{"compound": "beta′-AgZn", "space_group": "Pm-3m", "method": "DFT-r2SCAN", "remark": "not checked against measurements", "electron-phonon coupling constant λ": 0.401, "transport electron-phonon coupling constant λ_tr": 0.434, "logarithmic average phonon energy ω_log [meV]": 9.04}
{"compound": "InLuPd", "space_group": "P-62m", "method": "DFT-r2SCAN", "remark": "not checked against measurements; the phonons aren't converged", "electron-phonon coupling constant λ": 0.589, "transport electron-phonon coupling constant λ_tr (along a)": 0.557, "transport electron-phonon coupling constant λ_tr (along c)": 0.729, "logarithmic average phonon energy ω_log [meV]": 8.90}
{"compound": "cubic tantalum carbide", "method": "DFT-PBEsol", "remark": "not checked against measurements; the phonons aren't converged", "electron-phonon coupling constant λ": 0.784, "transport electron-phonon coupling constant λ_tr": 1.05, "logarithmic average phonon energy ω_log [meV]": 22.1, "measured": "electron–phonon coupling constant = 0.62"}
{"compound": "L12 Ag3Mg", "method": "r²SCAN + spin-orbit coupling", "remark": "not checked against measurements", "electron-phonon coupling constant λ": 0.201, "transport electron-phonon coupling constant λ_tr": 0.212, "logarithmic average phonon energy ω_log [meV]": 12.8}
{"compound": "AgPt5Si", "space_group": "P4/mmm", "method": "r²SCAN + spin-orbit coupling", "remark": "not checked against measurements", "electron-phonon coupling constant λ": 0.334, "transport electron-phonon coupling constant λ_tr (along a)": 0.326, "transport electron-phonon coupling constant λ_tr (along c)": 0.336, "logarithmic average phonon energy ω_log [meV]": 10.9}
{"compound": "IrZr", "space_group": "Cmcm", "method": "DFT-PBEsol", "remark": "not checked against measurements", "electron-phonon coupling constant λ": 0.209, "transport electron-phonon coupling constant λ_tr (along a)": 0.229, "transport electron-phonon coupling constant λ_tr (along b)": 0.227, "transport electron-phonon coupling constant λ_tr (along c)": 0.199, "logarithmic average phonon energy ω_log [meV]": 11.8}
{"compound": "A15 GeMo3", "space_group": "Pm-3n", "method": "RPBE", "remark": "not checked against measurements", "electron-phonon coupling constant λ": 0.483, "transport electron-phonon coupling constant λ_tr": 0.466, "logarithmic average phonon energy ω_log [meV]": 21.4, "measured": "electron–phonon coupling constant = 0.46 (A15, by McMillan's formula, disordered sample, residual resistivity about 45 uohm cm, mu*=0.1)"}
{"compound": "TiAl3-type Ga3Hf", "method": "DFT-PBEsol", "remark": "not checked against measurements", "electron-phonon coupling constant λ": 0.274, "transport electron-phonon coupling constant λ_tr (along a)": 0.294, "transport electron-phonon coupling constant λ_tr (along c)": 0.266, "logarithmic average phonon energy ω_log [meV]": 14.6}